Simulation summary

Task: estimate the DFT (LDA) result for MgSn3O4 (P4mm).
Answer: orientationally averaged effective hole mass (harmonic average) 0.993 m_0